DFT results

According to r2SCAN, at 300 K with vibrations, AlNi2Ca (Pmma) has a vibrationally corrected r²SCAN volume at 300 K of 17.05 Å³ per atom.
At the r2SCAN+rVV10 level, Sn2SrO3 (Pcca) shows a net magnetic moment μ of 0.0 μB/atom.
At the PBEsol level, the (331) surface of Cu (Fm-3m) shows a WF of 4.6 eV. As measured, Cu (Fm-3m) has a work function of 4.5 eV (approximate value).
According to strained cells' levels (r2SCAN, without spin-orbit coupling), SnInAgS4 (Imma) has a deformation potential constant for holes of 1.8 eV.
At the r²SCAN level, V3P (P42/n) shows a hyperbolic window width ΔE of 0.00 eV, a chroma C* of 2, a CIELAB L* of 81, a colour coordinate a* of 1, a CIELAB yellow-blue coordinate b* of 2.3 and a lowest principal plasma energy of 1.77 eV.
According to linear response in PBEsol, AlLaGe2 (P-3m1) has a total EPC strength of 0.68.
According to r2SCANh, valentinite (Sb2O3) has a calculated band-gap energy of 3.3 eV. Experimentally, it has an optical gap of 3.3 eV (orthorhombic).
At the r²SCAN level, TaBa3O6 (C2/m) shows a mean atomic volume of 18 Å³ per atom.